monoclinic BaCo3O6Sr2 (#5); DFT-LDA; Ba–neighbour distance averaged over the 14 closest atoms 2.978 Å; Sr–neighbour distance averaged over the 14 closest atoms 2.928 Å